Within transition-state theory on rev-vdW-DF2//r2SCAN+rVV10, the reaction O-H* + HfCl4 → O-HfCl3* + HCl at a full inhibitor layer of tris(dimethylamino)(methyl)silane (bound by SiMe(NMe2)3 + H* → SiC5H15N2* + C2H7N; 1.4 per nm²) on amorphous SiO2 with 4.1 OH/nm² (10 Pa gas pressure, 1.45 nm² cell) (remark: not checked against measurements; one patch of a glass that a learned potential made; the slab has a lower form; with estimated vibrations) is found to have an E_a(from adsorbed state, 250 °C) in the Arrhenius rate law of 0.73 eV, a lg(k/s⁻¹) for the reaction starting from the adsorbed state, 250 °C of 6.1 and a log10 of the reactive sticking coefficient at 250 °C of -5.6.